r2SCAN predicts that a neutral Si vacancy (V_Si) (site 3 of 5) in triclinic Ge₁₀Si₅C (space group P1) (relative to the pure elements, supercell of 32 atoms) has a defect formation enthalpy ΔHf of 2.51 eV.
HSE06 gives a neutral H interstitial (Hᵢ) in orthorhombic GaCsP (space group Immm) (relative to the pure elements, supercell of 30 atoms) (remark: doubtful: it includes the strain energy of another functional's geometry) a defect formation enthalpy ΔHf of 0.04 eV.
r2SCAN+SOC gives a neutral V vacancy (next to 8 V) in V2Ru (space group P-3m1) (36-atom cell, V-rich) (remark: doubtful: it includes the strain energy of another functional's geometry) a defect formation enthalpy ΔHf of 2.44 eV.
r2SCAN+rVV10 predicts that a neutral C vacancy (V_C) in rhombohedral CoCaC₂O₆ (space group R-3) (relative to the pure elements, supercell of 40 atoms) has a defect formation enthalpy ΔHf of 5.95 eV.